Computed values

## GeSe2 glass, reaction Ge-Se + NH3 → Ge-NH2 + H-Se of one molecule with one Ge-Se bond, at one 2.4 Å bond picked for a low product, with the attacked Ge bonded to 4 Se, and the leaving Se to 1 Se and 1 Ge at an angle of 108° to the bond, with the molecule beside it, before it reacts
r2SCAN+rVV10 results
remark: a learned potential made the glass
Bader charge of the attacked Ge: 1.09 e
Bader charge of the leaving Se: -0.18 e
Bader charge of the molecule's N: -1.27 e
Bader charge of the transferred H: 0.45 e